DFT results

According to PET-OMat-S (machine-learned potential), Cu3Mg5 [Cmmm] has a formation energy of 0.0 eV/atom. According to DFT-PBEsol, Al2In2Sr2Te5Se3 [P1] has a bulk modulus of 27 GPa.